First-principles data

According to PBEsol+DMFT, the (1 0 0) face of Mn2CrGeN (I4/mcm) (film 7.8 angstroms in thickness) has a largest lasting moment of a d shell in the paramagnet of 3.253 μB and a largest instantaneous moment of a d shell of 3.467 μB.
According to r²SCAN, a neutral Sc-on-Y antisite (site 1 of 2) in Y2ScInN4 (Pmm2) (32-atom cell) has a mean outward shift of the defect site's first shell of neighbours of -0.072 Å and a largest shift of a host atom of 0.085 Å.
According to HSE, the (10-10) face of Ti6PtTe2 (P-62m) (film 6.2 angstroms in thickness) has a work function of 3.70 eV.
At the vdW-DF2 level, a (101) slab of Ti3Ir2Pt (~11 Å thick ({301} of the parent tetragonal lattice), outermost Ir replaced by Rh) shows a density of states within about 0.2 eV of the Fermi level of 1.022 states/eV per atom.
According to rMS-RPBEl, a 2D slab of WSnS4 (Cm) (1-layer slab) has a work function of 5.82 eV.
At the mBEEF level, Ca substituting for La in tetragonal LaVO4 (I41/amd) (1 in 6) (remark: doubtful: it includes the strain energy of another functional's geometry) shows a substitution energy of 4.63 eV.
According to SG4, MgCd5La8Ge2 (I4/mmm) has a calculated band gap of 0.00 eV.
At the rVV10 level, a neutral S-on-Se antisite (site 1 of 3) in Ga8Se3S5 (P1) (32-atom cell, from the pure elements) shows a formation energy of -0.45 eV.
According to r2SCAN+SOC, Cu substituting for Ga in Mg2Zn3Ga4 (Fmmm) (1 in 16) (remark: doubtful: it includes the strain energy of another functional's geometry) has a substitution energy of -0.17 eV.
At the mBEEF level, a neutral Ga vacancy (V_{Ga}) in FeCo2Ga (P4/mmm) (32-site supercell) shows a density of states within about 0.4 eV of the Fermi level of 0.506 states/eV per atom, a spin polarisation near the Fermi level of -36.17 %, a net spin moment of the cell of 47.21 μB and a largest spin moment on one atom of 2.963 μB.
At the rVV10 level, Ge replacing Sn (Ge_{Sn}) (site 1 of 2) in MoReSn2S8 (P1) (1-in-6 replacement) shows a density of states within about 0.4 eV of the Fermi level of 0.370 states/eV per atom.
According to HSE, K2RbTlCd2Si2S8 (P222) has a volume of 25.3 Å³/atom.
According to HSE, the (1 0 0) face of AgHg2BSe4 (I-4) (film 14.4 angstroms in thickness) has a calculated band gap of 0.90 eV.
According to PBEsol+DMFT, SrFeGa4 (Pmma) has a largest lasting moment of a d shell in the paramagnet of 0.768 μB and a largest instantaneous moment of a d shell of 1.853 μB.
According to r²SCAN, Sr replacing Ca (Sr_{Ca}) in Ca2YCu4Ge4 (C2/m) (1-in-6 replacement) has a density of states within about 0.4 eV of the Fermi level of 0.393 states/eV per atom.
According to r2SCAN+rVV10, PbSn2Se2Te (P3m1) has a calculated smallest direct gap of 0.352 eV.
At the r²SCAN level, a neutral Ta vacancy in TaNb4TiC3 (Cm) (36-atom cell) shows a mean outward shift of the defect site's first shell of neighbours of 0.061 Å and a largest shift of a host atom of 0.092 Å.
According to AM05, Sc3O (P63/mcm) has a density of states within about 0.4 eV of the Fermi level of 1.101 states/eV per atom.
At the EAM (force field) level, TaTi3Mo2 (P4/mmm) shows a bulk modulus of 162 GPa.
At the r²SCAN level, the (1 1 0) face of IrRh (Pmmn) (film 6.6 angstroms in thickness) shows a density of states within about 0.2 eV of the Fermi level of 1.316 states/eV per atom.
According to r²SCAN, Au replacing Ag (Au_{Ag}) in AgCuZnGeTe4 (I-4) (1-in-4 replacement) has a density of states within about 0.4 eV of the Fermi level of 0.149 states/eV per atom.
According to HSE, Mg5CdSSe5 (P31m) has a calculated band gap of 3.36 eV.
According to HSE, a neutral Se antisite on the S site (Se_{S}) in MoVS2Se2 (P-6m2) (supercell size: 24 atoms, reference: pure elements) (remark: doubtful: it includes the strain energy of another functional's geometry) has a formation energy of 0.22 eV.
At the HSE level, the (11-20) face of NaScS2 (R-3m) (film 7.4 angstroms in thickness) shows a calculated smallest direct gap of 3.183 eV.